Simulation summary

Li$_{2}$S$_{2}$ (lithium disulfide) (Pnnm); r2SCAN; density: 1.74 g/cm³; energy above competing phases: 96 meV/atom; cohesive energy: 3.30 eV/atom
GdRh3Si2 (P6/mmm); PBE; density: 8.88 g/cm³; energy above competing phases: 41 meV/atom; cohesive energy: 6.02 eV/atom; states at Fermi level: 0.26 per eV per atom
strontium iron iridium oxide Sr$_{2}$FeIrO$_{6}$ (C2/m); PBE+U; largest atomic moment: 3.83 μB; magnetisation: 0.18 T; size of the spin polarisation at Fermi level: 96 %; lead of parallel spins over the best other order: -25 meV per magnetic atom
silver gold fluoride AgAuF$_{9}$ (Cm); PBE; volume: 19 Å³/atom